Simulation summary

NbRhTe5 (space group Cmcm, no. 63) was studied in r2SCAN+rVV10, where its interband ε2 (3 eV) equals 13 and its interband ε2 (5 eV) equals 7.0.

SrN2Br2 (space group C2/m) was studied in r2SCAN+rVV10, where its electrons per atom (filled shells, N 2p) equals 3.0, its band centre from the valence band top (filled shells, N 2p) equals -4.26 eV, its electrons per atom (filled shells, Br 4p) equals 5.7 and its band centre from the valence band top (filled shells, Br 4p) equals -0.72 eV.